First-principles data

According to r2SCAN, Sr2GeO4 (I4/mmm, no. 139) has a separation between the STH level and the top of the valence band of 1.48 eV and an EST (hole) of 0.473 eV.